Calculated properties

r2SCAN+rVV10 gives a Cu₂GeTe₂S(0 1 0) slab in Imm2 a surface energy of 0.41 J/m^2.
r2SCAN+rVV10 predicts that a Bi₃Te₂S₂(1 0 1) slab in C2/m has a surface energy of 0.20 J/m^2.
r²SCAN predicts that the (0001) surface of ZrTa2C2 in R-3m has a surface energy of 3.01 J/m^2.
r²SCAN gives an ordered BaHf₀.₅Ti₀.₅O₃(2 1 1) slab in Fm3̄m a surface energy of 1.26 J/m^2.
r²SCAN predicts that the (021) surface of NiInO3 in Pnma has a surface energy of 1.43 J/m^2.
r²SCAN gives the (101̄2) surface plane of CaHf₃N₄ (calcium hafnium nitride) in P6₃/mmc a surface energy of 1.81 J/m^2.
r²SCAN predicts that the (1 0 0) surface plane of Ta-Cu-Ga compound TaCuGa₂ in P4/mmm has a surface energy of 1.75 J/m^2.
r²SCAN predicts that the (1 0 0) surface plane of CuMg₂IrO₆ (copper magnesium iridium oxide) in P2₁/c (remark: perhaps lowered by a distortion) has a surface energy of 1.12 J/m^2.
r2SCAN+rVV10 predicts that the (221) surface of Zr8C3N2 in C2/m has a surface energy of 2.03 J/m^2.
r²SCAN predicts that the (0 0 1) surface plane of Y-Zr-Co compound Y₂ZrCo₂ in Immm has a surface energy of 1.30 J/m^2.
r²SCAN predicts that the (0 0 1) surface plane of K₂Y₄Cu₄Se₉ (potassium yttrium copper selenide) in C2/m has a surface energy of 0.41 J/m^2.
r²SCAN predicts that an In₄GeS₃(0 0 1) slab in I4/mmm has a surface energy of 0.34 J/m^2.